Crystal & Symmetry & System & Method & Energy of adsorption of N₂ (GGA-RPBE) [eV] \\
\hline
Ca₂IrO₄(101̄0) & No. 189 & slab: large & RPBE & -0.08 \\